Computed values

GGA-PBEsol run on Ti6MoAlC4 (space group P-6m2) finished: lowest Γ-point phonon frequency excluding acoustic modes (imaginary reported as negative) = 35.90 cm-1